Simulation summary

[DFT (LDA)] In₂YCsI₄Br₂ (space group P1), +1% uniaxial deformation along [001] (remark: doubtful: it relaxed to a cell whose proportions differ from the given one's by over 8%): calculated bandgap = 2.1 eV
[DFT-r2SCAN] Cd₆S₃Se₂Te (space group C2/m): average volume per atom = 22 Å³ per atom